DFT results

| Compound | Space group | Method | Result | measured |
|---|---|---|---|---|
| ScPt5Sb | P4/mmm | r2SCAN | crystallographic density Dx 15.66 g/cm3; avg. NN distance rNN 2.722 Å; lattice parameter along the a axis 4.023 Å; unit-cell edge length c 7.479 Å; avg. 1NN shell distance (Pt site) 2.803 Å | - |
| CaSc2FeS6 | R-3 | r2SCAN | crystallographic density Dx 3.010 g/cm3; avg. NN distance rNN 2.424 Å; lattice parameter along the a axis 6.573 Å; unit-cell edge length c 16.73 Å; mean distance d_avg of the 4 nearest atoms from the S site 2.572 Å | - |
| Pb3HfTiMnO9 | P3m1 | r2SCAN | crystallographic density Dx 9.304 g/cm3; avg. NN distance rNN 2.069 Å; lattice parameter along the a axis 5.591 Å; unit-cell edge length c 6.901 Å; mean distance d_avg of the 12 nearest atoms from the Pb site 2.806 Å | - |
| Ba3Al2In4 | C2/m | PBEsol | crystallographic density Dx 5.511 g/cm3; avg. NN distance rNN 3.035 Å; lattice parameter along the a axis 12.09 Å; length of lattice vector b 4.994 Å; unit-cell edge length c 9.575 Å; β (conventional cell) 105.4 degrees | - |
| TiCuAl2 | P4/mmm | r2SCAN | crystallographic density Dx 4.754 g/cm3; avg. NN distance rNN 2.627 Å; lattice parameter along the a axis 2.859 Å; unit-cell edge length c 7.069 Å; mean distance d_avg of the 12 nearest atoms from the Cu site 2.663 Å | - |
| SnCdZn2O4 | P3m1 | r2SCAN | crystallographic density Dx 6.106 g/cm3; avg. NN distance rNN 2.075 Å; lattice parameter along the a axis 3.373 Å; unit-cell edge length c 11.76 Å; mean distance d_avg of the 4 nearest atoms from the Sn site 2.310 Å | - |
| CoPd | P4/nmm | PBEsol | crystallographic density Dx 10.90 g/cm3; avg. NN distance rNN 2.504 Å; lattice parameter along the a axis 2.644 Å; unit-cell edge length c 7.206 Å; mean distance d_avg of the 12 nearest atoms from the Pd site 2.679 Å | - |
| silver aluminium sulfide | Amm2 | r2SCAN | crystallographic density Dx 3.908 g/cm3; avg. NN distance rNN 2.302 Å; lattice parameter along the a axis 8.038 Å; length of lattice vector b 7.649 Å; unit-cell edge length c 11.00 Å; mean distance d_avg of the 4 nearest atoms from the S site 2.434 Å | AgAlS2 (chalcopyrite, I-42d): density 3.94 g/cm³ |
| FrKLaAgCl6 | F-43m | HSE06 | crystallographic density Dx 3.579 g/cm3; avg. NN distance rNN 2.981 Å; lattice parameter along the a axis 11.02 Å; mean distance d_avg of the 6 nearest atoms from the La site 2.761 Å | - |
| TiRuAs2O8 | Amm2 | r2SCAN | crystallographic density Dx 4.667 g/cm3; avg. NN distance rNN 1.843 Å; lattice parameter along the a axis 5.339 Å; length of lattice vector b 3.744 Å; unit-cell edge length c 15.20 Å; mean distance d_avg of the 6 nearest atoms from the As site 2.207 Å | - |
| cuprous selenide | Cmcm | PBEsol | crystallographic density Dx 6.704 g/cm3; avg. NN distance rNN 2.322 Å; lattice parameter along the a axis 3.998 Å; length of lattice vector b 7.432 Å; unit-cell edge length c 6.872 Å; avg. 1NN shell distance (Cu site) 2.482 Å | Cu2Se (cubic, Fm-3m): density 6.71 g/cm³ |
| Ge8Si7C | R3m | r2SCAN | crystallographic density Dx 4.051 g/cm3; avg. NN distance rNN 2.318 Å; lattice parameter along the a axis 3.854 Å; unit-cell edge length c 75.52 Å; avg. 1NN shell distance (Ge site) 2.368 Å | - |